Computed values

rev-vdW-DF2 run on a-SiO2 with 4.1 surface OH sites per nm², band of the bend of OH bonded to Hf and Si (one mode per cell) at the reacting site after the step O-H* + O-Hf(OMe)3* → (O)2Hf(OMe)2* + MeOH (earlier: Hf(OMe)4 monomer binds at O-H and loses OMe as MeOH), A_cell = 1.5 nm² (remark: not checked against measurements; one small patch, and a learned potential made the glass; the product may have lower forms) finished: IR intensity per cell with the field normal to the surface = 27 km/mol
rev-vdW-DF2 run on bare monoclinic HfO2(-111), band of the Mo-O stretch of O bonded to Hf and Mo (one mode per cell) at the reacting site after the step MoCl5 → MoCl4* + Cl*, 1.3 nm² cell (remark: not checked against measurements; the product may have lower forms) finished: IR intensity per cell with the field normal to the surface = 50 km/mol
r²SCAN+rVV10 run on (0001) face of beta-Si3N4 carrying 6.0 NH2 sites and 6.0 NH sites per nm², band of the Si-N stretch of NH2 bonded to Si (one mode per cell) at the reacting site after the step N-H* + SiH3(NiPr2) → N-SiH3* + HNiPr2, A_cell = 1.5 nm² (remark: not checked against measurements; the product may have lower forms) finished: IR intensity per cell with the field normal to the surface = 23 km/mol
DFT (PBEsol) run on otherwise H-passivated Si(001)-(2×1) surface, band of the Si-Cl stretch of Cl bonded to Si (one mode per cell) at the reacting site before the step Cl* + H* → HCl(g) (with one atom from each of two neighbouring top atoms that aren't dimerised (SiH-Cl and SiH-H); each site atom also has an outer H), A_cell = 2.4 nm² (remark: not checked against measurements; rough, from few k-points) finished: sum of the two in-plane components of the infrared intensity per cell = 8.0 km/mol
DFT (PBEsol) run on clean Ir(111) surface, band of the Ir-O stretch of O bonded to Ir and Mo (2 modes per cell) at the reacting site before the step MoO2Cl* → MoO2* + Cl* (earlier: MoO2Cl2 dissociates at its bond to Cl), A_cell = 1.0 nm² (remark: not checked against measurements) finished: IR intensity per cell with the field normal to the surface = 0.1 km/mol
r²SCAN+rVV10 run on Ru(0001)-(2×2)-O (hcp hollow, 1/4 ML), band of the rock of CH2 bonded to C and two Ru (one mode per cell) at the reacting site after the step ZnEt2 → ZnEt* + Et*, A_cell = 1.0 nm² (remark: not checked against measurements; the product may have lower forms) finished: IR intensity per cell with the field normal to the surface = 1.2 km/mol
DFT (PBEsol) run on α-Al2O3(0001) (hydroxylated, bridging OH: 15.3 nm⁻²), band of the antisymmetric Al-C stretch of CH3 bonded to Al (the lower in wavenumber of 2 such; 2 modes per cell) at the reacting site after the step O-SiMe3* + Al2Me6 → O-Al2Me5* + SiMe4 (earlier: SiMe3(NMe2) binds at O-H and loses NMe2 as HNMe2), A_cell = 1.4 nm² (remark: not checked against measurements; the product may have lower forms; less sure, as it couples to atoms that were held; rough, from few k-points) finished: sum of the two in-plane components of the infrared intensity per cell = 310 km/mol
r²SCAN+rVV10 run on a-InGaZnO4 with 6.9 surface OH sites per nm², band of the O-H stretch of weakly hydrogen-bonded OH bonded to Ga (one mode per cell) at the reacting site before the step O-H* + WF6 → O-WF5* + HF, A_cell = 1.2 nm² (remark: not checked against measurements; one small patch, and a learned potential made the glass) finished: IR intensity per cell with the field normal to the surface = 0.9 km/mol